DFT results

According to HSE06 + SOC, CB electrons in orthorhombic AlZn2O2N (Cmc21) has a peak thermoelectric power factor per relaxation time at 300 K of 2.2 ×10¹⁰ W/(m K² s), a peak thermoelectric power factor per relaxation time at 600 K of 6.1 ×10¹⁰ W/(m K² s) and a peak thermoelectric power factor per relaxation time at 900 K of 11 ×10¹⁰ W/(m K² s).
According to r²SCAN, cubic GaIrRuZr (F-43m) has an average vibrational frequency of the zirconium atoms of 209 cm^-1, an average vibrational frequency of the ruthenium atoms of 175 cm^-1, an average vibrational frequency of the iridium atoms of 128 cm^-1 and an average vibrational frequency of the gallium atoms of 167 cm^-1.